Simulation summary

compound  functional  remark  result
trigonal Rb$_{2}$PtC$_{2}$(10-10)/cubic Si(110) junction, lattice match 3  r2SCAN+rVV10  -  interface separation energy 0.454 J/m2; shortest nearest-neighbor distance across the interface 3.47 angstrom; interfacial dipole shift -3.20 eV
rhombohedral CaCN$_{2}$(01-12)/cubic ZnSe(100) junction  r2SCAN+rVV10  -  interface separation energy 0.655 J/m2; shortest nearest-neighbor distance across the interface 2.10 angstrom; interfacial dipole shift -1.58 eV
orthorhombic Ag$_{3}$Sn(001)/rock-salt MgO(100) junction  r2SCAN+rVV10  this method failed a lab check: work of separation  interface separation energy 0.584 J/m2
cubic TiIr$_{3}$(110)/cubic NbC(100) junction  r2SCAN+rVV10  -  interface separation energy 3.53 J/m2; shortest nearest-neighbor distance across the interface 2.03 angstrom; ΔΦ (TiIr$_{3}$ relative to NbC) 1.07 eV
cubic AlP(110)/hexagonal MoSe$_{2}$(0001) junction  r2SCAN+rVV10  -  interface separation energy 0.245 J/m2; shortest nearest-neighbor distance across the interface 3.38 angstrom; interfacial dipole shift 0.00298 eV
orthorhombic Sb$_{2}$Se$_{3}$(100)/tetragonal BiOCl(001) junction  r2SCAN+rVV10  -  interface separation energy 0.234 J/m2; shortest nearest-neighbor distance across the interface 3.36 angstrom; interfacial dipole shift -0.102 eV
Pmc21 ScAlN2(010) [wurtzite (10-10)] on P4/nmm BiOI(001)  r2SCAN+rVV10  -  interface separation energy 0.461 J/m2; shortest nearest-neighbor distance across the interface 3.11 angstrom; interfacial dipole shift -0.638 eV
orthorhombic ZnSb(001)/rhombohedral SnSb$_{2}$Te$_{4}$(0001) junction  r2SCAN+rVV10  -  interface separation energy 0.228 J/m2; shortest nearest-neighbor distance across the interface 2.82 angstrom; interfacial dipole shift 0.218 eV
rhombohedral RbLuO$_{2}$(10-14)/monoclinic ZrS$_{3}$(001) junction  r2SCAN+rVV10  -  interface separation energy 0.349 J/m2; shortest nearest-neighbor distance across the interface 3.30 angstrom; interfacial dipole shift -1.22 eV
I41/amd Sn(110) on C2/m Nb6C5(021)  r2SCAN+rVV10  -  interface separation energy 2.04 J/m2; shortest nearest-neighbor distance across the interface 2.32 angstrom; ΔΦ (Sn relative to Nb$_{6}$C$_{5}$) 1.09 eV
tetragonal Ga$_{2}$AsP(112) [zincblende (110)]/cubic ScPtSb(110) junction  r2SCAN+rVV10  -  interface separation energy 1.26 J/m2; shortest nearest-neighbor distance across the interface 2.43 angstrom; interfacial dipole shift 0.419 eV
hexagonal PtSn(10-11)/monoclinic Ga$_{2}$O$_{3}$(100) junction  r2SCAN+rVV10  this method failed a lab check: work of separation  interface separation energy 0.764 J/m2
rhombohedral Sr$_{3}$P$_{2}$O$_{8}$(0001)/cubic Na$_{2}$Se(111) junction  r2SCAN+rVV10  -  interface separation energy 0.635 J/m2; shortest nearest-neighbor distance across the interface 2.25 angstrom; interfacial dipole shift -1.80 eV
orthorhombic ScGe$_{2}$(010)/rhombohedral MgCN$_{2}$(11-20) junction, lattice match 3  r2SCAN+rVV10  this method failed a lab check: work of separation  interface separation energy 0.782 J/m2
Pnnm RuAs2(010) on Fm-3m HfO2(111)  r2SCAN+rVV10  -  interface separation energy 0.801 J/m2; shortest nearest-neighbor distance across the interface 2.23 angstrom; interfacial dipole shift -0.150 eV
orthorhombic Y$_{3}$Ge$_{4}$(001)/tetragonal TiH$_{2}$(101) junction  r2SCAN+rVV10  -  interface separation energy 1.81 J/m2; shortest nearest-neighbor distance across the interface 2.23 angstrom; ΔΦ (Y$_{3}$Ge$_{4}$ relative to TiH$_{2}$) -0.151 eV